Simulation summary

We ran r2SCAN on Zn3Al (P4/mmm, No. 123) and found that its electrical resistivity at 300 K is 4 μΩ cm.
When Hf4BN3 (Pm-3m, No. 221) is calculated with r2SCAN, the formation enthalpy is -1.7 eV atom⁻¹.
We ran r2SCAN on NaAl4W3Re4O27 (Pc) and found that its visible light transmission (VLT) at 10 nm film thickness is 96 %, its negative of the ratio of the real to the imaginary part of the permittivity at 633 nm is 2.83, its reflectivity R(λ = 633 nm) is 37 %, its ΔR between polarizations at 633 nm is 76 points, its imaginary part of the interband dielectric function averaged over 800–2500 nm is 6.0 and its average C_abs/V of a small sphere in water (λ = 700–1350 nm) is 31.7 μm² per μm³.
We ran HSE06 on CePd6O8 (Immm, No. 71) and found that its calculated minimum vertical gap between the valence and conduction bands is 0.98 eV.